[binary-encounter-Bethe (BEB) theory on Hartree-Fock orbitals with an ωB97M-V threshold] gaseous NCO, name: the neutral radical of the isocyanato ligand (remark: not checked against measurements): total electron ionization cross section at 100 eV = 3.90 Å², total electron ionization cross section at 200 eV = 3.40 Å², total electron ionization cross section at 500 eV = 2.14 Å², total electron ionization cross section at 1000 eV = 1.34 Å²
[harmonic transition-state theory on rev-vdW-DF2] step NH* + O* → OH* + N* on the (10-15) facet of Ru (remark: this method missed its lab check on barriers): log10 of the forward reaction rate per site in s⁻¹ at unit coverages and 200 °C = 6.2, log10 of the forward reaction rate per site in s⁻¹ at unit coverages and 300 °C = 7.4, log10 of the forward reaction rate per site in s⁻¹ at unit coverages and 400 °C = 8.2, log10 of the reverse rate constant in s⁻¹ at 300 °C, per site at unit coverages = 8.3
[scalar-relativistic r²SCAN] isolated neutral Kr–Tc diatomic system, lowest electronic state found, the interaction energy over the bare nuclei's repulsion (remark: not checked against measurements): Coulomb screening function at an internuclear distance of 0.3 Å = 0.129, Coulomb screening function at an internuclear distance of 0.35 Å = 0.101, Coulomb screening function at an internuclear distance of 0.4 Å = 0.0809, Coulomb screening function at an internuclear distance of 0.45 Å = 0.0657, Coulomb screening function at an internuclear distance of 0.5 Å = 0.0521, Coulomb screening function at an internuclear distance of 0.6 Å = 0.0340
[B2GP-PLYP-D3(BJ)//ωB97X-D3(BJ)] gas-phase dissociation ZrCp(NMe2) → Zr(NMe2) + Cp (remark: not checked against measurements; a ground state's spin is unsure): bond cleavage energy at 0 K = 4.57 eV
[PBEsol with a finer k-mesh on r²SCAN+rVV10 geometries] tetragonal P4mm KNbO3(001) slab between two Ni-terminated NiAl(001) contacts held at the same potential, 17 cation planes thick, ending in KO, CsCl-type NiAl strained to fit the film, abrupt single-domain model (remark: the same calculation in HSE06 missed its lab check; a band edge is near the Fermi level in r2SCAN+rVV10, so carriers may spill into the film): E_C − E_F at the interface that the polarisation points away from = 0.65 eV, n-type SBH (polarization into the interface) = -0.02 eV, p-type SBH (polarization away from the interface) = 0.90 eV, hole injection barrier at the electrode to which the polarization points = 1.56 eV
[rev-vdW-DF2//r²SCAN+rVV10] a-Si3N4 with an areal density of 4.3 per nm² for NH2 and 4.3 per nm² for NH, MoCl5 adsorbed, 1.16 nm² cell (remark: not checked against measurements; includes a surface proton's move; one patch of a glass that a learned potential made; the slab has a lower form): molecular ΔE_ads (negative for binding) = -2.27 eV
[BEEF-vdW on rescaled rev-vdW-DF2 geometries] inward diffusion of O at the Rh(110) surface, 1.6 O atoms/nm², from its most stable site up to 2.15 Å deep to that 2.15 to 4.3 Å deep: overall energy barrier without zero-point correction = 1.21 eV
[r²SCAN on HSE06 geometries] hafnium(IV) silicate (#141), phosphorus-on-silicon substitution (P_Si), charge -2, spin 1/2, about C1 symmetry, nucleus: O with 1 P at 1.68 Å and 2 Hf at 2.09 to 2.19 Å, 1.68 Å from the atom with the most spin (remark: this charge is never the stable one): ¹⁷O quadrupolar coupling constant C_Q = -3.01 MHz, site spin magnetisation (Voronoi-cell integration) = 0.110 electrons
[r²SCAN] non-crystalline In-Ga oxide of metal composition In:Ga = 3:1, O atom (bonded to 3 In; 3.59 Å from the defect) at an O vacancy holding two H (charge +2; as one H on metal and a hydroxyl; the missing O was bonded to 1 In and 2 Ga; nearest metals In at 1.8 Å, Ga at 1.8 Å, Ga at 2.7 Å, Ga at 2.9 Å and Ga at 3.5 Å) (remark: not checked against measurements; a learned potential made the glass; without the cell's charged background, about 0.2 eV higher per unit of positive charge; with the core hole its sign may differ): initial-state O 1s binding energy relative to the average for oxygen in the defect-free film = -0.38 eV, initial-state contribution to the O 1s binding energy shift, referenced to the same atom with no defect present = 0.14 eV
[rev-vdW-DF2 on r²SCAN+rVV10 geometries] Zr2Al2O7 in non-crystalline form, reaction Al-O + H2O → Al-OH + H-O of one molecule with one Al-O bond, at one 1.81 Å bond picked for a low transition state, with the attacked Al bonded to 5 O, and the leaving O to 1 Al and 2 Zr at angles of 101° and 125° to the bond (remark: not checked against measurements; a learned potential made the glass; other bonds change too; the search is unsure in glasses with a metal): energy of the molecular precursor state relative to the gas-phase molecule plus the empty glass = 0.22 eV
[harmonic transition-state theory on rev-vdW-DF2] surface reaction Ru(CH3C(CH2)C(CH2)CH2)(CO)3(ads) → Ru(CO)3(ads) + CH3C(CH2)C(CH2)CH2(ads) on Al-terminated RuAl(100) (remark: this method missed its lab check on barriers): log10(k_1/s⁻¹), forward step, T = 200 °C = 12.6, log10(k_1/s⁻¹), forward step, T = 300 °C = 12.6, log10(k_1/s⁻¹), forward step, T = 400 °C = 12.7, log10 of the reverse rate constant in s⁻¹ at 300 °C, per site at unit coverages = 0.2
[dielectric-dependent r²SCAN hybrid on r²SCAN geometries] indium monophosphide (#216), Be substituting for In at the In core of a 30° Shockley partial, Burgers vector 1/6⟨112⟩, line along ⟨110⟩, glide plane (111), core structure: glide set, with its core atoms paired along the line, one defect per 16.7 Å of line (remark: the same calculation in r2SCAN missed its lab check in Si; includes the potential of a charged line, which depends on the cell): binding energy to the dislocation, positive if they attract, Fermi level 65% of the way up the gap, charge +1 at the core and -1 in the bulk = 0.69 eV
[a mean-field microkinetic model on RPBE//rev-vdW-DF2 (worse than guessing on published processes)] MoHCp(CO)3/O3 thermal ALD process for Mo on Mo(110), doses: 10 Pa for 2 s then 100 Pa for 10 s, with 5 s purges (remark: this model missed its lab check; the model has no sink for the precursor's carbon, so any that stays limits growth; saturation is unsure, as dense layers rebuild the surface; self-limited growth; growth that counts as self-limited may still rise with the dose): net Mo GPC at 400 °C = 3.1 atoms/nm²
[RPBE//rev-vdW-DF2] reaction Co(tmeda)Cl2* + Al(N(CH3)2)2* → Co(tmeda)Cl* + Al(N(CH3)2)2Cl* on Al/Co-terminated CoAl(110), tmeda: tetramethylethylenediamine (remark: may include the slab's own magnetism; close to its periodic image, so may depend on the cell's size; only an estimate, as no saddle converged): E_a relative to separately adsorbed reactants = 1.07 eV
[LAK on r²SCAN geometries] amorphous multicomponent oxide with In, Ga and Zn cations in a mole ratio of 1:1:4, O atom (bonded to 1 In and 2 Zn; 3.11 Å from the defect) at interstitial H (charge -1; as a hydroxyl; nearest metals Zn at 2.2 Å, Zn at 2.3 Å, In at 2.5 Å, Zn at 2.7 Å and Zn at 2.9 Å) (remark: such values missed their lab check; a learned potential made the glass; metals trap two of the electrons, and in HSE06 such forms are almost never as stable as charge +1; includes a lasting rearrangement of the glass): ¹⁷O quadrupole coupling C_Q (eQV_zz/h) = 3.46 MHz
[ωB97X-D3(BJ)] gaseous Si(NH3), name: amminesilicon: charge on the Si atom from Hirshfeld population analysis (HPA) = -0.31 e, stockholder (Hirshfeld) charge on the ammine group = 0.31 e, integrated spin density on the Si atom (Hirshfeld partitioning) = 1.86, Hirshfeld spin population on coordinated ammonia = 0.14
[PBEsol ΔSCF on r²SCAN+rVV10 geometries] bare diamond(100), with symmetric dimers (2×1), surface C atom (bonded to 4 C; 1.5 Å below the surface's top heavy atom; one of 8 alike): C 1s CEBE (vs. vacuum, calibrated to one measured line) = 291.31 eV
[scalar-relativistic Hartree-Fock] isolated neutral Ne–K diatomic system, lowest electronic state found, relative to the separate atoms (remark: not checked against measurements): pair interaction energy at an interatomic distance of 2.6 Å = 0.203 eV, pair interaction energy at an interatomic distance of 2.8 Å = 0.141 eV, pair interaction energy at an interatomic distance of 3 Å = 0.107 eV
[r²SCAN + one-dimensional multiphonon theory with HSE06 coupling] alpha-quartz silicon(IV) oxide (#154), platinum-on-silicon substitution (Pt_Si), net spin 2 μB at charge 0 and 1 μB at charge -1 (remark: one vibration describes it poorly; other routes probably dominate; such values missed their lab check badly, and real capture can be far faster): hole capture cross-section σ_p at 300 K via direct multiphonon emission, defect charge q = -1 before capture = 1.2e-21 cm²
[HSE] an O vacancy with 2 N in place of 2 O beside it near the interface of amorphous HfO2 on amorphous In2O3, 2.0 Å into the amorphous HfO2 from interface 1 (remark: one site in one model; one charge is only metastable; this method missed its lab check): trap energy E_T − E_V for the +2/+1 transition, with respect to the a-In2O3 valence band = 2.32 eV, trap energy E_T − E_V for the +2/0 transition, with respect to the a-In2O3 valence band = 2.25 eV, trap energy E_T − E_V for the +1/0 transition, with respect to the a-In2O3 valence band = 2.18 eV
[r²SCAN+rVV10] PbTiO3 perovskite, (001) film at -3% biaxial strain, space group P4mm (remark: not checked against measurements; functionals give different forms of the perovskite cell): strain energy E_strain relative to the zero-stress cell = 0.4 meV per formula unit, mean in-plane stress (positive for tension) = -0.3 GPa
[RPBE] H2O2 adsorption complex on clean W(110), coverage 0.88 per nm², reacted: split into 2 × OH (on W), 1 O-O bond opened (remark: the same calculation in r2SCAN+rVV10 missed its lab check; other products may be lower): adsorption energy of the reacted state relative to the gas-phase molecule (negative if exothermic) = -5.09 eV
[r²SCAN + T-matrix and Boltzmann transport] zinc blende carborundum, calcium-on-silicon substitution (Ca_Si), charge +1, 3 unpaired electrons, no free-carrier scattering, 1e20 defects/cm³ (remark: this method missed its lab check on dopants that give free carriers; the defect's scattering is probably a little low; leaves out scattering by the defect's spin or reorientation; may not be converged in the phonon mesh): lattice thermal conductivity κ_L at 300 K for a boundary mean free path of 20 nm = 28.6 W/(m K), lattice thermal conductivity κ_L at 300 K for a boundary mean free path of 100 nm = 60.1 W/(m K), lattice thermal conductivity κ_L at 300 K for a boundary mean free path of 1000 nm = 92.7 W/(m K)
[ωB97M-V/SMD//B3LYP-D4] the aqueous cleavage of the Hf-N bond of Hf(OH)3-NHHf(OH)3 (a cluster model of the oxidised surface of a nitride of Hf) by HF2⁻, 3 further explicit waters, etchant at 1 mol/L, a path on which the metal first binds the new group (remark: this method missed its lab check; the metal has fewer neighbors than in many solids, so may react far more easily than its film; the metal may hold too few waters; ωB97M-V's barriers on metals are below measured ones; forms with a further bridge, which can be much lower, were left out): contribution of the gas-phase electronic energy to Δ‡G at T = 25 °C = 86.1 kJ/mol, continuum solvation contribution to ΔG‡ at 25 °C = 17.9 kJ/mol, zero-point component ΔE_ZPE of the Gibbs activation energy at 25 °C = -6.6 kJ/mol, thermal enthalpy term ΔH‡_therm of the Gibbs energy of activation at 25 °C = -0.8 kJ/mol, entropic component of the activation free energy (−TΔS, 25 °C) = -0.1 kJ/mol
[r²SCAN+rVV10] amorphous SiOCN network in which 11% of the atoms are hydrogen (simulation cell Si40O40N18C10H14), one Xe atom, at one cell's bottleneck, in a ring of 9 Si, 6 N and 3 O atoms, centred 1.75 Å from the nearest atom of the undisturbed glass, closest contact Xe to H 2.48 Å, at the transition state (remark: the glass is a bond-switching model): q_Bader(Xe) = 0.03 e, Δr_max of the host atoms = 1.00 Å, strain energy of the glass network = 0.94 eV
[rev-vdW-DF2//r²SCAN+rVV10] clean (111) surface of copper, full inhibitor layer of trichloro(propyl)silane (bound by Si(nPr)Cl3 → SiC3H7Cl2* + Cl*), 1.48 nm² cell, 2.0 molecules per nm² (remark: r2SCAN+rVV10 missed its lab check on layers' densities and losses): average reaction energy per molecule = -1.11 eV, reaction energy for returning the most weakly bound molecule to the layer = -1.16 eV
[HSE06-D3(BJ)//r²SCAN+rVV10] F-terminated m-HfO2(-111) (18.3 F nm⁻²), ligand transfer F* + Si(CH3)4 → CH3* + SiF(CH3)3, which hands CH3 to a top Hf atom (originally bonded to 5 F and 3 O), 1.31 nm² cell (remark: r2SCAN+rVV10 missed its lab check on barriers; a higher saddle may lie on the way; other bonds change too; the product has a lower form; the starting site has a lower form; the surface is metastable, as it has a lower form): max_(i<j) (E_j − E_i) along the reaction path, including desorption = 1.81 eV
[r²SCAN+rVV10] one Ta adatom on free-standing monolayer 1H-MoS2 with one Mo replaced by Nb (remark: this method missed its lab check): E_TS (through-sheet penetration, free atom = 0) = -2.62 eV, energy change on moving one Ta atom from the bulk to the transition state for crossing the sheet = 5.68 eV, energy at the top of the pass-through path measured from the adatom state on the pristine monolayer = 0.50 eV
[RPBE ΔSCF on r²SCAN+rVV10 geometries] uncovered, distorted (100) face of TaN in its cubic phase, N atom (in C6H15NSi; bonded to 2 C and Si, and to Ta of the surface) of reacted SiH3(NiPr2) (split into C6H16NSi (on N and Ta) and H (on Ta)), coverage 0.65 per nm² (remark: not checked against measurements; the thin slab distorts; the surface is metastable, as it has a lower form; the slab is probably too thin, so it may be 0.4 eV off; other products may be lower): shift in N 1s binding energy from that of N bonded to 2 C and Si in SiH3(NiPr2) vapor, after adding the surface's pre-adsorption work function = -1.31 eV
[transition-state theory on ωB97M-V//r²SCAN+rVV10] a-Ta2O5 (4.7 OH/nm²), HfCl4 adsorbed, 1.27 nm² cell, gas at 10 Pa (remark: not checked against measurements; one patch of a glass that a learned potential made; the slab has a lower form): log10 θ_eq of the intact molecule at 250 °C, neglecting reactions = 0.0
[r²SCAN+rVV10//rev-vdW-DF2] reaction Ti(N(CH3)2)2* → Ti(N(CH3)2)* + N(CH3)2* on Si/Ti-terminated Ti5Si3(0001) (remark: the same calculation in rev-vdW-DF2 missed its lab check; run without spin, with rev-vdW-DF2's change with spin added; the program warned about an electronic state): activation barrier relative to the adsorbed reactant = 0.70 eV
[HSE06 on r²SCAN geometries] gallium mononitride (#186), S replacing N at a screw-type threading dislocation with a c-type Burgers vector, Burgers vector [0001], line along [0001], lowest core structure found, one defect per 10.4 Å of line (remark: the same calculation in r2SCAN missed its lab check in Si): segregation energy to the dislocation for charge state +1, sign chosen so that positive means attraction = 1.84 eV